Simulation summary

According to r2SCAN+U+rVV10, MoSnO₂ (P2/c) has a net magnetization of 0.00 μB per atom.
At the r2SCAN level, shandite-type Tl₂Ni₃S₂ shows a net magnetization of 0.06 μB per atom.
According to r2SCAN+rVV10, RhCu₂Cl₆ (P-1) has a net magnetization of 0.11 μB per atom.
At the r2SCAN+rVV10 level, Ba2IrIn (Cm) shows a net magnetization of 0.08 μB per atom.
According to r2SCAN+U+rVV10, MnMg₂Br₆ (P-31m) has a net magnetization of 0.00 μB per atom.
At the r2SCAN+U level, Ba2MnSbO6 (I4/mmm) shows a net magnetization of 0.40 μB per atom.
According to r2SCAN, Cu2IrO5 (C2/c) has a net magnetization of 0.00 μB per atom.
According to r2SCAN+rVV10, IrF₄ (P2₁/c) has a net magnetization of 0.00 μB per atom.
At the r2SCAN+rVV10 level, tetragonal CoSe (P4/nmm) shows a net magnetization of 0.00 μB per atom.
At the r2SCAN+rVV10 level, NiBa (R-3m) shows a net magnetization of 0.00 μB per atom.
At the r2SCAN+U level, Mn₄BaO₈ (I4/m) shows a net magnetization of 1.08 μB per atom.
According to r2SCAN, Ir₃Ca₅O₁₂ (P-62m) has a net magnetization of 0.08 μB per atom.
According to r2SCAN, Ni₂V₄N (Fd-3m) has a net magnetization of 0.00 μB per atom.
According to r2SCAN, LiEu4B3N6 (Im-3m) has a net magnetization of 2.00 μB per atom.
At the r2SCAN level, IrBa₂O₄ (I4/mmm) shows a net magnetization of 0.12 μB per atom.
At the r2SCAN level, Ca3BiO6 (R-3) shows a net magnetization of 0.10 μB per atom.